First-principles data

* aluminum antimonide (space group F-43m): PBE0 calculated energy gap 2.36 eV; vs experimental value: band gap 1.58 eV (sphalerite, 300 K, indirect)
* FePdLaGe2 (space group F222), -2.4% biaxial strain in the (001) plane, other dimensions held: PBEsol calculated energy gap 0.00 eV